Computed values

1. hexagonal carborundum (P63mc, no. 186), Si-site N impurity at the basal 90° Shockley partial dislocation with C core, 4H polytype, Burgers vector 1/3⟨1-100⟩, line along ⟨11-20⟩, glide plane (0001), core structure: glide set, with the double-period reconstruction, one defect per 12.3 Å of line: r2SCAN meta-GGA (remark: this method missed its lab check in Si) binding energy to the dislocation (positive if they attract, Fermi level 0.48 eV above the valence band) 1.68 eV, binding energy to the dislocation (positive if they attract, Fermi level 2.4 eV above the valence band) 1.97 eV